Simulation summary

Compound; Space group; Theory; E_surf [J m⁻²]
(110)-oriented Hf3Zn5 surface; Cmcm; r2SCAN; 1.67
(110)-oriented pyrochlore gadolinium titanate surface; -; r2SCAN; 1.05